LC-ωPBE-D3(BJ)/SMD//B3LYP-D4 with no outer waters predicts that the aqueous conversion of [Cu(C5H10NO2S)(H2O)2] (distorted tetrahedral, singlet, ligand bound by 1 amine N and 1 thioether S) to [Cu(C5H10NO2S)(H2O)] (tetrahedral, singlet, ligand bound by 1 amine N, 1 carboxyl O and 1 thioether S) (balanced by liquid water; ligand, in any protonation state: L-methioninate) (remark: not checked against measurements) has a ΔG° at 25 °C of -11.1 kJ mol⁻¹.
ωB97M-V/SMD//B3LYP-D4 with 12 explicit outer waters and a learned potential's vibrations predicts that the aqueous conversion of [Zr(H3SiO4)(OH)2(H2O)3]⁺ (octahedral, singlet, ligand bound by 1 O, protonated at O ×3) to [Zr(H3SiO4)(OH)2(H2O)5]⁺ (dodecahedral, singlet, ligand bound by 1 O, protonated at O ×3) (balanced by liquid water; ligand, in any protonation state: silicate) (remark: not checked against measurements; unsure by about 10 kJ/mol) has a ΔG° at 25 °C of 11.0 kJ mol⁻¹.
ωB97M-V/SMD//B3LYP-D4 with 12 explicit outer waters and a learned potential's vibrations gives the aqueous conversion of [Ge(H3SiO4)2(OH)3(H2O)]⁻ (octahedral, singlet, ligand bound by 2 O, protonated at O ×6) to [Ge(H3SiO4)2(OH)3]⁻ (trigonal bipyramidal, singlet, ligand bound by 2 O, protonated at O ×6) (balanced by liquid water; ligand, in any protonation state: silicate) (remark: not checked against measurements; unsure by about 10 kJ/mol) a ΔG° at 25 °C of 8.0 kJ mol⁻¹.
LC-ωPBE-D3(BJ)/SMD//B3LYP-D4 with no outer waters predicts that the aqueous conversion of [Si(C9H6NO)(OH)4]⁻ (trigonal bipyramidal, singlet, ligand bound by 1 phenolic O) to [Si(C9H6NO)(OH)4]⁻ (octahedral, singlet, ligand bound by 1 phenolic O and 1 ring N) (ligand, in any protonation state: 8-hydroxyquinolinate) (remark: not checked against measurements) has a ΔG° at 25 °C of 0.7 kJ mol⁻¹.
LC-ωPBE-D3(BJ)/SMD//B3LYP-D4 with no outer waters gives the aqueous conversion of [Sn(NH3)(OH)(H2O)2]⁺ (distorted seesaw, singlet) to [Sn(NH3)(OH)(H2O)]⁺ (trigonal pyramidal, singlet) (balanced with H2O(l)) (remark: not checked against measurements) a ΔG° at 25 °C of 1.5 kJ mol⁻¹.